Calculated properties

5-atom cobalt cluster on the α-cristobalite SiO2(101) surface functionalized with 4.9 NH2 groups per nm², lowest-energy structure found, unreacted with the surface; rev-vdW-DF2 (remark: the same calculation in r2SCAN+rVV10 missed its lab check; may include a change of the surface itself; the surface is metastable, as it has a lower form); binding energy per atom against isolated adatoms (positive if bound) 0.99 eV; energy per atom relative to the bulk metal 2.34 eV; binding energy per atom against free atoms (positive if bound) 2.83 eV
a 2-atom Mo cluster on bare GaAs(110), lowest form found, including any reaction with the surface; PBEsol (remark: the same calculation in r2SCAN+rVV10 missed its lab check; may include a change of the surface itself; an atom lies within the surface; it reacts with the surface, and a lower structure may well be missing); binding energy per atom against isolated adatoms (positive if bound) 0.68 eV